Relaxed structures from a DFT study of Hf on Mo's site beside O on S's site in free-standing monolayer 2H-MoS2

They can include metastable forms and reference structures, such as a clean host or a free molecule. Learned potentials proposed many of the starting structures, and made any amorphous part.

A slab (HfMo35OS71, charge +2, net moment 2 μB), relaxed in r2SCAN+rVV10:
108
Lattice="19.0338 0 0 -9.5169 16.4837 0 0 0 19" pbc="T T F"
S 0 1.939 7.819
S 3.17 1.838 8.021
S 15.863 1.839 8.02
S -1.616 4.638 7.98
S 1.615 4.638 7.98
S 4.774 4.585 8.041
S 14.258 4.586 8.04
S -3.184 7.344 8.035
S 3.183 7.344 8.035
S -0.001 7.365 8.011
S -1.587 10.085 8.04
S 1.586 10.085 8.04
S -0.001 12.823 8.048
S -4.704 15.555 8.045
S 4.703 15.555 8.044
S 6.35 1.842 8.054
S 9.516 1.84 8.059
S 12.683 1.842 8.053
S 7.934 4.583 8.062
S 11.098 4.583 8.062
S 6.352 7.328 8.056
S 9.516 7.326 8.066
S 12.681 7.329 8.055
S -4.754 10.066 8.055
S 4.753 10.065 8.054
S 7.934 10.068 8.065
S 11.099 10.068 8.066
S -6.309 12.784 8.058
S -3.156 12.815 8.051
S 3.154 12.815 8.05
S 6.308 12.784 8.057
S 9.517 12.832 8.077
S -7.851 15.519 8.053
S 7.85 15.518 8.053
S -1.572 15.571 8.053
S 1.57 15.571 8.052
Mo -1.533 2.81 9.489
Mo 1.531 2.811 9.489
Mo 0 5.513 9.541
Mo 6.364 0.009 9.609
Mo 9.516 0.004 9.616
Mo 12.668 0.01 9.608
Hf 0 0.114 9.617
Mo 4.734 2.748 9.595
Mo 14.299 2.748 9.594
Mo 7.932 2.753 9.618
Mo 11.101 2.753 9.617
Mo -3.179 5.505 9.58
Mo 3.178 5.505 9.581
Mo 6.342 5.501 9.613
Mo 9.516 5.495 9.623
Mo 12.691 5.501 9.612
Mo 4.757 8.237 9.61
Mo 7.929 8.24 9.623
Mo 11.103 8.24 9.622
Mo 14.276 8.237 9.61
Mo -1.585 8.251 9.589
Mo 1.583 8.25 9.589
Mo -3.166 10.986 9.61
Mo 0 10.989 9.603
Mo 3.164 10.986 9.609
Mo 6.335 10.969 9.619
Mo 9.516 10.995 9.625
Mo 12.698 10.97 9.619
Mo -7.869 13.7 9.619
Mo -4.735 13.727 9.612
Mo -1.577 13.737 9.611
Mo 1.575 13.737 9.611
Mo 4.734 13.726 9.61
Mo 7.868 13.701 9.618
Mo -6.281 16.468 9.591
Mo 6.281 16.468 9.59
O -0.001 1.941 10.544
S 3.084 1.851 11.102
S 15.949 1.851 11.102
S -1.559 4.574 11.099
S 1.558 4.574 11.1
S -0.001 7.319 11.132
S 6.327 1.843 11.163
S 9.517 1.837 11.176
S 12.706 1.843 11.162
S 4.741 4.58 11.153
S 7.925 4.582 11.176
S 11.108 4.581 11.176
S 14.291 4.58 11.152
S -3.161 7.322 11.152
S 3.16 7.323 11.153
S 6.338 7.323 11.177
S 9.517 7.325 11.181
S 12.695 7.323 11.176
S -4.744 10.06 11.173
S -1.58 10.067 11.161
S 1.579 10.067 11.161
S 4.743 10.06 11.172
S 7.929 10.069 11.181
S 11.104 10.069 11.181
S -6.302 12.789 11.177
S -3.155 12.813 11.172
S 0 12.815 11.169
S 3.154 12.813 11.171
S 6.301 12.789 11.176
S 9.516 12.837 11.165
S -7.847 15.545 11.162
S 7.846 15.545 11.161
S -4.717 15.567 11.164
S -1.577 15.57 11.172
S 1.576 15.569 11.172
S 4.716 15.568 11.162

A slab (HfMo35OS71, charge +2), relaxed in r2SCAN+rVV10:
108
Lattice="19.0338 0 0 -9.5169 16.4837 0 0 0 19" pbc="T T F"
S 0.01 1.938 7.817
S 3.165 1.83 8.023
S 15.856 1.849 8.017
S -1.62 4.624 7.986
S 1.61 4.647 7.981
S 4.776 4.586 8.042
S 14.262 4.585 8.041
S -3.185 7.346 8.034
S 3.179 7.343 8.039
S 0.001 7.364 8.012
S -1.589 10.082 8.042
S 1.585 10.089 8.042
S -4.697 15.55 8.044
S 4.714 15.562 8.049
S 6.347 1.845 8.058
S 9.522 1.84 8.062
S 12.679 1.837 8.052
S 7.931 4.582 8.065
S 11.096 4.589 8.061
S 6.35 7.334 8.059
S 9.519 7.327 8.067
S 12.678 7.326 8.056
S -4.751 10.064 8.055
S 4.756 10.067 8.056
S 7.929 10.068 8.065
S 11.095 10.074 8.067
S -6.31 12.78 8.055
S -3.156 12.817 8.052
S 0.004 12.823 8.05
S 3.152 12.814 8.05
S 6.306 12.79 8.061
S 9.527 12.833 8.077
S -7.846 15.521 8.055
S 7.852 15.514 8.05
S -1.572 15.568 8.054
S 1.572 15.574 8.052
Mo -1.538 2.78 9.495
Mo 1.525 2.821 9.485
Mo -0.01 5.513 9.542
Mo 6.366 0.014 9.61
Mo 9.512 0.002 9.616
Mo 12.67 0.005 9.609
Mo 15.821 0.005 9.589
Hf 0.001 0.12 9.612
Mo 4.721 2.746 9.595
Mo 7.937 2.748 9.619
Mo 14.284 2.749 9.595
Mo 11.106 2.763 9.618
Mo -3.176 5.513 9.581
Mo 3.182 5.501 9.583
Mo 6.342 5.508 9.614
Mo 9.51 5.494 9.624
Mo 12.693 5.495 9.613
Mo -1.581 8.244 9.589
Mo 4.75 8.238 9.612
Mo 7.934 8.24 9.624
Mo 11.104 8.246 9.623
Mo 14.27 8.234 9.61
Mo 1.583 8.258 9.591
Mo -6.331 10.967 9.619
Mo -3.165 10.991 9.61
Mo -0.007 10.988 9.604
Mo 3.168 10.985 9.611
Mo 6.335 10.975 9.62
Mo 9.507 10.995 9.625
Mo -7.867 13.699 9.619
Mo -4.74 13.724 9.612
Mo -1.571 13.733 9.612
Mo 1.58 13.744 9.612
Mo 4.725 13.727 9.612
Mo 7.872 13.709 9.617
Mo -6.267 16.46 9.591
O 0.013 1.945 10.547
S 3.077 1.841 11.098
S 15.94 1.863 11.112
S -1.565 4.564 11.098
S 1.552 4.578 11.098
S 0 7.319 11.134
S 6.324 1.847 11.161
S 9.523 1.838 11.175
S 12.702 1.838 11.165
S 4.743 4.579 11.154
S 7.922 4.579 11.176
S 11.107 4.587 11.178
S 14.294 4.579 11.152
S -3.162 7.324 11.154
S 3.156 7.321 11.153
S 6.337 7.329 11.177
S 9.52 7.326 11.182
S 12.691 7.321 11.176
S -4.741 10.058 11.173
S -1.583 10.063 11.161
S 1.577 10.071 11.163
S 4.746 10.063 11.175
S 7.924 10.07 11.183
S 11.1 10.074 11.18
S -6.303 12.785 11.179
S -3.156 12.816 11.172
S 0.004 12.815 11.169
S 3.151 12.813 11.174
S 6.301 12.798 11.175
S 9.526 12.84 11.166
S -7.845 15.55 11.159
S 7.85 15.543 11.156
S -4.71 15.562 11.165
S -1.577 15.567 11.172
S 1.578 15.573 11.174
S 4.728 15.576 11.157

A slab (HfMo35OS71), relaxed in r2SCAN+rVV10:
108
Lattice="19.0338 0 0 -9.5169 16.4837 0 0 0 19" pbc="T T F"
S 0.001 1.945 7.809
S 3.179 1.839 8.02
S 15.856 1.839 8.02
S -1.613 4.628 7.991
S 1.614 4.63 7.99
S 4.773 4.587 8.048
S 14.26 4.587 8.048
S -3.181 7.342 8.044
S 3.182 7.343 8.044
S 0 7.363 8.018
S -7.842 15.513 8.043
S 7.841 15.514 8.044
S 6.353 1.839 8.062
S 9.518 1.839 8.074
S 12.682 1.839 8.064
S 7.936 4.584 8.072
S 11.098 4.584 8.073
S 6.351 7.329 8.071
S 9.517 7.327 8.079
S 12.683 7.329 8.07
S -4.751 10.065 8.066
S -1.585 10.083 8.053
S 1.585 10.083 8.054
S 4.751 10.065 8.066
S 7.933 10.071 8.078
S 11.101 10.071 8.078
S -6.306 12.785 8.068
S -3.152 12.813 8.062
S 0 12.822 8.063
S 3.153 12.813 8.063
S 6.306 12.784 8.069
S 9.517 12.831 8.083
S -4.702 15.555 8.051
S -1.569 15.568 8.064
S 1.569 15.568 8.065
S 4.702 15.555 8.052
Mo -1.534 2.785 9.49
Mo 1.534 2.786 9.49
Mo 0 5.515 9.546
Mo 6.368 0.003 9.616
Mo 9.517 0.004 9.627
Mo 12.665 0.003 9.617
Hf 0.001 0.108 9.586
Mo 4.739 2.753 9.598
Mo 7.928 2.753 9.627
Mo 11.106 2.754 9.627
Mo 14.295 2.753 9.599
Mo -3.174 5.505 9.587
Mo 3.174 5.506 9.586
Mo 6.344 5.496 9.621
Mo 9.517 5.497 9.634
Mo 12.69 5.497 9.622
Mo -4.753 8.238 9.619
Mo -1.584 8.246 9.597
Mo 1.584 8.246 9.597
Mo 4.754 8.238 9.62
Mo 7.93 8.242 9.634
Mo 11.104 8.242 9.634
Mo -6.329 10.969 9.628
Mo -3.163 10.985 9.62
Mo 0 10.989 9.615
Mo 3.163 10.985 9.621
Mo 6.33 10.969 9.629
Mo 9.517 10.998 9.633
Mo -7.876 13.709 9.618
Mo -4.728 13.727 9.618
Mo -1.578 13.735 9.623
Mo 1.577 13.735 9.623
Mo 4.729 13.727 9.619
Mo 7.875 13.71 9.618
Mo -6.291 16.478 9.587
Mo 6.291 16.478 9.588
O 0 1.932 10.535
S 3.088 1.85 11.107
S 15.946 1.851 11.108
S -1.557 4.562 11.098
S 1.558 4.563 11.098
S 0 7.314 11.139
S -7.849 15.554 11.148
S 7.85 15.553 11.148
S 6.324 1.84 11.168
S 9.517 1.838 11.183
S 12.71 1.84 11.168
S 4.738 4.578 11.158
S 7.925 4.581 11.185
S 11.109 4.581 11.185
S 14.295 4.578 11.158
S -3.157 7.318 11.16
S 3.158 7.318 11.161
S 6.337 7.323 11.182
S 9.517 7.326 11.191
S 12.697 7.323 11.182
S -4.742 10.06 11.182
S -1.579 10.063 11.169
S 1.579 10.063 11.169
S 4.742 10.06 11.182
S 7.928 10.074 11.188
S 11.106 10.074 11.188
S -6.305 12.797 11.177
S -3.155 12.813 11.181
S 0 12.814 11.179
S 3.154 12.813 11.181
S 6.306 12.796 11.178
S 9.517 12.845 11.166
S -4.723 15.573 11.164
S -1.578 15.569 11.181
S 1.577 15.569 11.181
S 4.723 15.573 11.164

A slab (HfMo35OS71, net moment 2 μB), relaxed in r2SCAN+rVV10:
108
Lattice="19.0338 0 0 -9.5169 16.4837 0 0 0 19" pbc="T T F"
S 0.007 1.932 7.817
S 3.168 1.833 8.026
S 15.851 1.848 8.013
S -1.614 4.614 7.992
S 1.606 4.638 7.982
S 4.769 4.587 8.043
S 14.263 4.588 8.047
S -3.181 7.339 8.042
S 3.179 7.341 8.044
S -0.003 7.359 8.021
S 1.585 10.083 8.049
S -7.857 15.521 8.036
S 7.862 15.512 8.02
S -4.708 15.551 8.038
S 4.726 15.566 8.046
S 6.347 1.839 8.056
S 9.518 1.839 8.065
S 12.684 1.838 8.056
S 7.933 4.582 8.067
S 11.099 4.583 8.066
S 6.348 7.329 8.064
S 9.517 7.326 8.073
S 12.684 7.328 8.065
S -4.753 10.066 8.062
S -1.587 10.082 8.05
S 4.753 10.069 8.061
S 7.93 10.068 8.069
S 11.101 10.07 8.073
S -6.315 12.789 8.055
S -3.159 12.814 8.059
S 0.001 12.823 8.056
S 3.159 12.818 8.056
S 6.314 12.792 8.057
S 9.521 12.823 8.078
S -1.572 15.569 8.058
S 1.576 15.57 8.056
Mo -1.547 2.766 9.499
Mo 1.52 2.811 9.49
Mo -0.004 5.509 9.55
Mo 6.359 0.003 9.61
Mo 9.518 0.004 9.618
Mo 12.675 0.003 9.609
Mo 15.833 0.016 9.582
Hf -0.016 0.106 9.59
Mo 7.928 2.75 9.62
Mo 4.737 2.755 9.594
Mo 11.107 2.753 9.62
Mo 14.29 2.755 9.596
Mo -3.171 5.503 9.588
Mo 3.171 5.5 9.587
Mo 6.34 5.496 9.616
Mo 9.516 5.495 9.626
Mo 12.689 5.496 9.617
Mo -4.754 8.238 9.616
Mo -1.587 8.245 9.597
Mo 1.582 8.247 9.596
Mo 4.753 8.239 9.615
Mo 7.928 8.24 9.627
Mo 11.105 8.24 9.628
Mo -6.332 10.975 9.624
Mo -3.166 10.985 9.616
Mo -0.001 10.99 9.61
Mo 3.164 10.988 9.614
Mo 6.335 10.975 9.622
Mo 9.513 10.989 9.627
Mo -7.877 13.694 9.617
Mo -4.741 13.73 9.614
Mo -1.578 13.736 9.616
Mo 1.581 13.738 9.615
Mo 4.74 13.732 9.611
Mo 7.879 13.71 9.613
Mo -6.276 16.461 9.588
O 0.018 1.932 10.562
S 3.084 1.842 11.095
S 15.937 1.856 11.115
S -1.56 4.55 11.106
S 1.552 4.567 11.11
S -0.002 7.314 11.139
S 6.322 1.841 11.162
S 9.518 1.836 11.175
S 12.708 1.838 11.164
S 4.738 4.577 11.157
S 7.923 4.578 11.177
S 11.108 4.58 11.179
S 14.293 4.579 11.157
S -3.159 7.317 11.161
S 3.158 7.318 11.157
S 6.336 7.323 11.177
S 9.516 7.325 11.183
S 12.696 7.322 11.178
S -4.745 10.062 11.177
S -1.581 10.065 11.166
S 1.58 10.067 11.165
S 4.745 10.065 11.175
S 7.926 10.071 11.183
S 11.104 10.072 11.182
S -6.311 12.799 11.182
S -3.16 12.816 11.173
S 0.002 12.818 11.172
S 3.161 12.819 11.173
S 6.312 12.804 11.176
S 9.518 12.836 11.162
S -7.865 15.561 11.167
S -4.726 15.566 11.169
S -1.579 15.57 11.173
S 1.584 15.571 11.173
S 4.746 15.582 11.155
S 7.868 15.55 11.171

A slab (HfMo35OS71, charge +1, net moment 1 μB), relaxed in r2SCAN+rVV10:
108
Lattice="19.0338 0 0 -9.5169 16.4837 0 0 0 19" pbc="T T F"
S 0 1.945 7.818
S 3.169 1.842 8.023
S 15.864 1.842 8.023
S -1.615 4.639 7.98
S 1.615 4.64 7.98
S 4.774 4.585 8.043
S 14.259 4.585 8.043
S -3.183 7.343 8.037
S 3.183 7.344 8.037
S 0 7.364 8.014
S -1.587 10.085 8.044
S 1.586 10.084 8.044
S -7.848 15.523 8.045
S 7.848 15.523 8.045
S -4.704 15.554 8.044
S 4.704 15.555 8.045
S 6.351 1.841 8.055
S 9.517 1.84 8.063
S 12.683 1.841 8.055
S 7.935 4.583 8.064
S 11.099 4.583 8.064
S 6.352 7.329 8.06
S 9.517 7.325 8.068
S 12.682 7.329 8.06
S -4.753 10.065 8.056
S 4.753 10.065 8.056
S 7.932 10.069 8.068
S 11.102 10.069 8.068
S -6.313 12.788 8.064
S -3.155 12.815 8.054
S 0 12.823 8.052
S 3.154 12.815 8.054
S 6.313 12.788 8.064
S 9.517 12.824 8.076
S -1.572 15.571 8.056
S 1.572 15.571 8.056
Mo -1.537 2.814 9.492
Mo 1.536 2.815 9.491
Mo 0 5.513 9.543
Mo 6.364 0.009 9.611
Mo 9.517 0.006 9.618
Mo 12.67 0.009 9.611
Hf 0 0.111 9.605
Mo 4.737 2.751 9.595
Mo 7.929 2.753 9.619
Mo 11.104 2.753 9.619
Mo 14.297 2.75 9.596
Mo -3.176 5.505 9.583
Mo 3.175 5.505 9.583
Mo 6.344 5.499 9.614
Mo 9.517 5.496 9.624
Mo 12.69 5.499 9.614
Mo -4.756 8.238 9.612
Mo -1.586 8.248 9.591
Mo 1.585 8.248 9.591
Mo 4.756 8.238 9.612
Mo 7.931 8.24 9.624
Mo 11.103 8.24 9.624
Mo -6.332 10.969 9.62
Mo -3.165 10.986 9.612
Mo 0 10.99 9.606
Mo 3.165 10.986 9.612
Mo 6.332 10.969 9.62
Mo 9.517 10.992 9.625
Mo -7.884 13.706 9.617
Mo -4.732 13.729 9.613
Mo -1.577 13.736 9.614
Mo 1.577 13.736 9.614
Mo 4.732 13.728 9.613
Mo 7.883 13.707 9.617
Mo -6.283 16.466 9.589
Mo 6.284 16.466 9.59
O 0 1.934 10.541
S 3.081 1.852 11.102
S 15.952 1.853 11.103
S -1.559 4.575 11.104
S 1.558 4.576 11.104
S 0 7.317 11.133
S 6.327 1.843 11.165
S 9.517 1.838 11.177
S 12.707 1.842 11.165
S 4.742 4.578 11.154
S 7.925 4.582 11.177
S 11.109 4.582 11.177
S 14.292 4.578 11.154
S -3.16 7.322 11.155
S 3.16 7.322 11.155
S 6.339 7.324 11.176
S 9.517 7.324 11.182
S 12.695 7.324 11.176
S -4.743 10.06 11.175
S -1.581 10.066 11.162
S 1.58 10.066 11.162
S 4.743 10.06 11.175
S 7.927 10.07 11.181
S 11.106 10.07 11.181
S -6.308 12.794 11.172
S -3.154 12.814 11.173
S 0 12.815 11.171
S 3.154 12.814 11.173
S 6.308 12.794 11.172
S 9.517 12.831 11.167
S -7.848 15.552 11.16
S -4.72 15.568 11.164
S -1.578 15.571 11.173
S 1.578 15.571 11.173
S 4.72 15.568 11.164
S 7.848 15.552 11.161

A slab (HfMo35OS71, charge +1, net moment 3 μB), relaxed in r2SCAN+rVV10:
108
Lattice="19.0338 0 0 -9.5169 16.4837 0 0 0 19" pbc="T T F"
S 0 1.933 7.82
S 3.171 1.837 8.02
S 15.862 1.837 8.021
S -1.613 4.636 7.975
S 1.612 4.636 7.975
S 4.772 4.587 8.038
S 14.261 4.586 8.038
S -3.183 7.342 8.037
S 3.182 7.342 8.037
S 0 7.362 8.014
S -1.587 10.084 8.042
S 1.586 10.084 8.042
S 0 12.824 8.049
S -7.861 15.521 8.033
S 7.86 15.521 8.033
S -4.711 15.555 8.036
S 4.711 15.555 8.037
S 6.349 1.841 8.051
S 9.517 1.839 8.058
S 12.685 1.84 8.051
S 7.935 4.582 8.061
S 11.099 4.582 8.061
S 6.35 7.328 8.057
S 9.517 7.325 8.067
S 12.683 7.328 8.058
S -4.756 10.068 8.056
S 4.755 10.068 8.056
S 7.932 10.066 8.066
S 11.101 10.066 8.066
S -6.317 12.79 8.05
S -3.161 12.816 8.053
S 3.16 12.816 8.053
S 6.316 12.79 8.05
S 9.517 12.821 8.076
S -1.574 15.571 8.052
S 1.574 15.571 8.052
Mo -1.531 2.813 9.489
Mo 1.531 2.814 9.488
Mo 0 5.509 9.542
Mo 6.358 0.006 9.606
Mo 9.517 0.006 9.614
Mo 12.675 0.006 9.606
Hf 0 0.102 9.605
Mo 4.739 2.753 9.591
Mo 7.93 2.751 9.615
Mo 11.104 2.751 9.615
Mo 14.295 2.753 9.592
Mo -3.174 5.501 9.581
Mo 3.174 5.501 9.581
Mo 6.342 5.497 9.611
Mo 9.517 5.495 9.622
Mo 12.692 5.497 9.612
Mo -4.757 8.238 9.61
Mo -1.586 8.248 9.59
Mo 1.585 8.248 9.59
Mo 4.757 8.238 9.61
Mo 7.928 8.238 9.622
Mo 11.105 8.238 9.623
Mo -6.337 10.975 9.619
Mo -3.167 10.986 9.61
Mo 0 10.991 9.604
Mo 3.166 10.986 9.609
Mo 6.336 10.975 9.619
Mo 9.517 10.985 9.624
Mo -7.876 13.696 9.616
Mo -4.745 13.731 9.609
Mo -1.58 13.738 9.61
Mo 1.579 13.737 9.61
Mo 4.744 13.731 9.609
Mo 7.876 13.696 9.616
Mo -6.281 16.467 9.585
Mo 6.281 16.467 9.586
O 0 1.935 10.558
S 3.087 1.847 11.096
S 15.947 1.847 11.096
S -1.556 4.569 11.107
S 1.556 4.569 11.106
S 0 7.316 11.131
S 6.325 1.842 11.16
S 9.517 1.837 11.173
S 12.708 1.842 11.16
S 4.74 4.578 11.153
S 7.925 4.579 11.173
S 11.108 4.579 11.174
S 14.293 4.578 11.153
S -3.161 7.319 11.152
S 3.16 7.32 11.152
S 6.337 7.322 11.174
S 9.517 7.323 11.18
S 12.696 7.322 11.175
S -4.746 10.063 11.172
S -1.581 10.067 11.161
S 1.58 10.067 11.16
S 4.746 10.063 11.171
S 7.928 10.067 11.18
S 11.105 10.067 11.18
S -6.311 12.798 11.18
S -3.161 12.817 11.168
S 0 12.817 11.167
S 3.16 12.816 11.168
S 6.311 12.798 11.18
S 9.516 12.831 11.162
S -7.861 15.554 11.175
S -4.728 15.569 11.164
S -1.581 15.571 11.168
S 1.58 15.571 11.168
S 4.727 15.569 11.164
S 7.861 15.554 11.175

A slab (HfMo35OS71, charge +1, net moment 3 μB), relaxed in HSE06:
108
Lattice="18.902 0 0 -9.451 16.3696 0 0 0 19" pbc="T T F"
S 0.001 1.935 7.829
S 3.15 1.822 8.026
S 6.306 1.828 8.047
S 12.596 1.828 8.048
S 15.752 1.823 8.027
S -1.602 4.609 7.973
S 1.602 4.61 7.972
S 4.74 4.556 8.034
S 14.162 4.556 8.034
S -3.162 7.292 8.033
S 0 7.314 8.012
S 3.162 7.292 8.033
S -1.576 10.015 8.038
S 1.576 10.015 8.038
S -6.269 12.699 8.046
S -3.138 12.727 8.05
S 0 12.736 8.045
S 6.27 12.7 8.047
S -7.796 15.41 8.038
S -4.674 15.445 8.033
S 4.674 15.445 8.034
S 7.796 15.411 8.039
S -1.562 15.463 8.049
S 1.562 15.463 8.049
S 9.451 1.827 8.053
S 7.881 4.551 8.056
S 11.022 4.551 8.056
S 6.307 7.277 8.052
S 9.451 7.274 8.061
S 12.595 7.277 8.053
S -4.723 9.997 8.052
S 4.723 9.998 8.052
S 7.878 9.997 8.062
S 11.024 9.997 8.062
S 3.138 12.727 8.05
S 9.451 12.733 8.08
Mo -1.525 2.811 9.486
Mo 1.525 2.811 9.485
Mo 0 5.476 9.535
Mo 6.317 0.005 9.596
Mo 9.451 0.007 9.601
Mo 12.585 0.005 9.596
Hf 0 0.101 9.616
Mo 4.711 2.739 9.581
Mo 7.875 2.732 9.602
Mo 11.027 2.732 9.603
Mo 14.191 2.739 9.582
Mo -3.153 5.465 9.571
Mo 3.153 5.466 9.57
Mo 6.299 5.459 9.598
Mo 9.451 5.458 9.608
Mo 12.603 5.459 9.599
Mo -4.725 8.182 9.598
Mo -1.576 8.192 9.578
Mo 1.576 8.192 9.578
Mo 4.725 8.182 9.597
Mo 7.874 8.181 9.609
Mo 11.028 8.181 9.61
Mo -6.291 10.898 9.607
Mo -3.144 10.909 9.598
Mo 0 10.915 9.592
Mo 3.144 10.909 9.598
Mo 6.291 10.899 9.608
Mo 9.451 10.905 9.614
Mo -7.81 13.591 9.61
Mo -4.709 13.634 9.599
Mo -1.568 13.643 9.599
Mo 1.567 13.643 9.599
Mo 4.709 13.635 9.6
Mo 7.811 13.591 9.61
Mo -6.221 16.348 9.582
Mo 6.222 16.348 9.583
O 0.002 1.936 10.55
S 3.073 1.835 11.079
S 6.285 1.83 11.141
S 12.617 1.831 11.142
S 15.829 1.835 11.08
S -1.548 4.549 11.096
S 1.548 4.549 11.095
S 4.711 4.549 11.134
S 14.191 4.549 11.135
S -3.14 7.271 11.133
S 0 7.271 11.113
S 3.141 7.271 11.133
S -1.569 9.998 11.14
S 1.569 9.998 11.141
S -3.136 12.726 11.148
S 0 12.729 11.148
S 3.135 12.726 11.149
S 9.451 12.738 11.143
S -1.567 15.463 11.149
S 1.566 15.463 11.149
S 9.451 1.825 11.153
S 7.871 4.549 11.152
S 11.03 4.549 11.153
S 6.294 7.271 11.153
S 9.451 7.272 11.159
S 12.608 7.271 11.154
S -4.712 9.992 11.152
S 4.712 9.992 11.152
S 7.873 9.995 11.161
S 11.03 9.995 11.161
S -6.261 12.703 11.166
S 6.261 12.704 11.167
S -7.787 15.434 11.17
S 7.787 15.434 11.171
S -4.684 15.457 11.151
S 4.684 15.458 11.152

A slab (HfMo35OS71, charge +1, net moment 1 μB), relaxed in HSE06:
108
Lattice="18.902 0 0 -9.451 16.3696 0 0 0 19" pbc="T T F"
S 0.001 1.945 7.832
S 3.148 1.828 8.033
S 15.755 1.827 8.034
S -1.604 4.613 7.98
S 1.604 4.613 7.98
S 4.742 4.554 8.045
S 14.161 4.554 8.045
S -3.162 7.293 8.04
S 0 7.315 8.018
S 3.162 7.293 8.04
S -1.575 10.015 8.047
S 1.575 10.015 8.047
S -4.668 15.445 8.047
S 4.668 15.445 8.047
S 6.307 1.828 8.058
S 9.451 1.827 8.065
S 12.595 1.828 8.058
S 7.881 4.551 8.065
S 11.022 4.551 8.065
S 6.308 7.277 8.062
S 9.451 7.274 8.07
S 12.594 7.277 8.062
S -4.72 9.996 8.059
S 4.72 9.996 8.059
S 7.877 9.997 8.071
S 11.024 9.997 8.071
S -6.267 12.697 8.064
S -3.133 12.726 8.058
S 0 12.735 8.055
S 3.133 12.726 8.057
S 6.267 12.697 8.064
S 9.451 12.734 8.085
S -7.787 15.41 8.054
S 7.787 15.41 8.053
S -1.561 15.463 8.059
S 1.561 15.463 8.059
Mo -1.529 2.813 9.492
Mo 1.53 2.813 9.492
Mo 0 5.479 9.54
Mo 6.321 0.007 9.606
Mo 9.451 0.007 9.612
Mo 12.581 0.007 9.606
Hf 0 0.111 9.621
Mo 4.71 2.736 9.591
Mo 7.874 2.734 9.613
Mo 11.028 2.734 9.613
Mo 14.192 2.735 9.592
Mo -3.153 5.468 9.579
Mo 3.154 5.468 9.578
Mo 6.3 5.46 9.608
Mo 9.451 5.458 9.618
Mo 12.602 5.46 9.608
Mo -4.724 8.181 9.606
Mo -1.576 8.192 9.586
Mo 1.576 8.192 9.586
Mo 4.724 8.181 9.606
Mo 7.876 8.181 9.618
Mo 11.027 8.181 9.618
Mo -6.288 10.892 9.616
Mo -3.143 10.909 9.607
Mo 0 10.914 9.601
Mo 3.143 10.909 9.606
Mo 6.288 10.892 9.616
Mo 9.451 10.911 9.622
Mo -7.819 13.599 9.618
Mo -4.699 13.632 9.609
Mo -1.566 13.641 9.609
Mo 1.566 13.641 9.609
Mo 4.699 13.632 9.609
Mo 7.819 13.599 9.618
Mo -6.227 16.346 9.591
Mo 6.227 16.346 9.591
O 0.001 1.936 10.541
S 3.067 1.841 11.089
S 15.836 1.841 11.09
S 4.711 4.549 11.142
S 14.192 4.549 11.142
S -1.548 4.553 11.099
S 1.549 4.554 11.099
S -3.14 7.272 11.142
S 0 7.271 11.121
S 3.14 7.272 11.141
S -1.569 9.997 11.149
S 1.569 9.997 11.149
S 6.285 1.83 11.152
S 9.451 1.826 11.162
S 12.617 1.83 11.152
S 7.871 4.55 11.163
S 11.031 4.55 11.163
S 6.295 7.272 11.162
S 9.451 7.272 11.168
S 12.607 7.272 11.162
S -4.71 9.989 11.161
S 4.71 9.989 11.161
S 7.872 9.996 11.168
S 11.03 9.996 11.168
S -6.259 12.7 11.166
S -3.132 12.724 11.16
S 0 12.727 11.158
S 3.132 12.724 11.16
S 6.259 12.7 11.166
S 9.451 12.737 11.156
S -7.778 15.431 11.165
S 7.779 15.431 11.165
S -4.68 15.457 11.157
S -1.565 15.462 11.16
S 1.565 15.462 11.16
S 4.68 15.457 11.157
